{"formula": "KBiHf2O6", "sg": "Pmm2", "case": "uniaxially strained by +3% along [010]", "xc": "r²SCAN", "remark": "doubtful", "hole effective mass (harmonic mean over directions) [m_0]": 1.773, "strain energy [meV per atom]": 7.677}
{"formula": "Ti2Zr3Al", "sg": "R32", "xc": "GGA-PBEsol", "mean density of states in a window of roughly ±0.2 eV centred on E_F [states/eV per atom]": 1.101}
{"formula": "alpha-Sn", "sg": "Fd-3m", "xc": "PBE+D3(BJ)", "cell length a [Å]": 6.573, "density [g/cm^3]": 5.553, "average nearest-neighbor distance [Å]": 2.846, "min. NN distance for Sn [Å]": 2.846, "expt.": "a = 6.489 Å (α, diamond, below 13 C), density = 5.77 g/cm³ (α (gray), 293 K)"}
{"formula": "Ga2AlAs3", "sg": "Imm2", "case": "+1.6% [010] uniaxial strain, lateral dimensions fixed", "xc": "GLLB-SC", "hole effective mass (harmonic mean over directions) [m_0]": 0.142}
{"formula": "Mg2SnPI3", "sg": "P4/mmm", "xc": "LDA", "mean density of states in a window of roughly ±0.2 eV centred on E_F [states/eV per atom]": 0.144}
{"formula": "Pb2GeGa5", "sg": "P3m1", "case": "on the lattice of Sn2GeGa5", "xc": "r²SCAN", "average nearest-neighbor distance [Å]": 2.752, "average distance from the Pb site to the atoms in its nearest-neighbour shell [Å]": 3.207}
{"formula": "Li2In3Sn2Pb", "sg": "Pmmm", "xc": "PET-MAD-S 1.6 (machine-learned potential)", "formation enthalpy [eV atom⁻¹]": -0.1}
{"formula": "Ga5AlN6", "sg": "Cm", "case": "+1.6% biaxial strain parallel to (001)", "xc": "HSE06@PBE", "calculated direct band gap [eV]": 3.330}
{"formula": "PbMn4SeTe4", "sg": "R3m", "xc": "r²SCAN", "net spin moment [μB/atom]": 2.0}
{"formula": "CaCdGeP2", "sg": "P63mc", "xc": "r²SCAN", "remark": "without LO-TO splitting", "highest optical phonon frequency at Γ [cm-1]": 311}
{"formula": "WSeTe", "case": "isolated sheet", "xc": "GGA-PBEsol", "average two-dimensional elastic modulus E_2D [N/m]": 111.5}
{"formula": "Co3PdSi4", "sg": "R3", "case": "+1.5% uniaxial strain along [0001]", "xc": "r²SCAN", "calculated electronic band gap [eV]": 0.0}
{"formula": "arsenic triiodide", "sg": "R-3", "xc": "B3PW91", "calculated electronic band gap [eV]": 3.3, "expt.": "band gap = 2.31 eV (90 K, indirect, optical absorption)"}
{"formula": "TiSnSe4", "sg": "Pmc21", "xc": "rVV10", "mean density of states in a window of roughly ±0.4 eV centred on E_F [states/eV per atom]": 0.395, "energy difference ΔE with respect to the P3m1 arrangement having 0% dissimilar-atom pairs [meV per atom]": 12.64}
{"formula": "HgZnSTe", "sg": "P3m1", "xc": "Stillinger-Weber (force field)", "elastic stiffness coefficient c44 [GPa]": 20.52, "ν_VRH": 0.366, "polycrystalline longitudinal elastic wave velocity v_l [km s⁻¹]": 3.918, "v_t (polycrystal) [km s⁻¹]": 1.800, "Θ_D (elastic) [K]": 203.8}
{"formula": "FeNi3", "sg": "P4/mmm", "xc": "PET-OMat-S (machine-learned potential)", "formation enthalpy [eV atom⁻¹]": 0.0}
{"formula": "Al3PAs2", "sg": "P3m1", "xc": "GGA-PBEsol", "ε_s": 11}
{"formula": "YInGaN3", "sg": "C2/m", "case": "at 12 GPa", "xc": "GGA-PBEsol", "cell length a [Å]": 13.89, "unit cell dimension b [Å]": 3.250, "lattice constant c [Å]": 6.353, "density [g/cm^3]": 7.536, "average nearest-neighbor distance [Å]": 2.152, "minimum first-shell distance around N [Å]": 2.104}
{"formula": "ordered Al0.5Ga0.5As", "sg": "P3m1", "xc": "PET-MAD-S 1.6 (machine-learned potential)", "average volume per atom [Å³ per atom]": 23}
{"formula": "ordered BeI1.25Br0.75", "sg": "P1", "case": "at 1.5 GPa", "xc": "r2SCAN+D3(BJ)", "cell length a [Å]": 6.659, "unit cell dimension b [Å]": 6.670, "lattice constant c [Å]": 8.038, "density [g/cm^3]": 4.405, "average nearest-neighbor distance [Å]": 2.274, "minimum first-shell distance around Be [Å]": 2.183}
{"formula": "titanium dioxide", "sg": "P3221", "case": "uniaxially strained by +0.8% along [1-100]", "xc": "GGA-PBEsol", "strain energy [meV per atom]": 0.149, "uniaxial stress (tension positive) [GPa]": 0.393}
{"formula": "Cs4BiTaF12", "sg": "P-3m1", "xc": "SevenNet-0+D3(BJ) (machine-learned potential)", "elastic stiffness coefficient c44 [GPa]": 4.73}
{"formula": "ordered SnS0.25Se0.75", "sg": "P4/mmm", "case": "constrained to the Pb4SSe3 lattice", "xc": "GGA-PBEsol", "remark": "without LO-TO splitting", "highest optical phonon frequency at Γ [cm-1]": 151}
{"formula": "KLaHfZrO6", "sg": "I-4", "xc": "r²SCAN", "formation enthalpy [eV atom⁻¹]": -3.6}